Calculated properties

| Crystal | Case | Theory | Remark | Result |
|---|---|---|---|---|
| amorphous SiO2 with 2.1 OSiMe3 and 2.1 OH per nm² | surface C atom (bonded to 3 H, and to Mo of the adsorbate; 1.0 Å below the adsorbate-free surface's top heavy atom) beside reacted MoF6 (split into CH3F5Mo (with CH3 from the slab, with no bond to the surface) and F (on Si)), coverage 0.69 per nm² | r2SCAN ΔSCF on r2SCAN+rVV10 geometries | its lab check passed, but had no case like this; one small patch, and a learned potential made the glass; the surface is metastable, as it has a lower form; other products may be lower | BE(C 1s) relative to E_vac of the surface prior to adsorption (single-line experimental calibration) 289.35 eV |
| Ru(0001)-p(2×2)-O (θ = 1/4, hcp sites) | C atom (bonded to 3 H and C) of intact adsorbed MeCHO, adsorbed at a surface density of 0.99 × 10¹⁴ per cm² | RPBE ΔSCF on r2SCAN+rVV10 geometries | the hole is probably overscreened in this small cell | BE(C 1s) relative to the Fermi edge with single-line experimental calibration 285.63 eV |
| a-HfO2 functionalized with OH at 6.7 groups/nm² | C atom (in C3H7Cl2Si; bonded to 2 H and 2 C) of reacted Si(nPr)Cl3 (split into C3H7Cl2Si (on O) and Cl (on Hf)), adsorbed at a surface density of 0.84 × 10¹⁴ per cm² | HSE06 ΔSCF on r2SCAN+rVV10 geometries | its lab check passed, but had no case like this; one small patch, and a learned potential made the glass; other products may be lower | BE(C 1s) relative to E_vac of the surface prior to adsorption (single-line experimental calibration) 289.62 eV |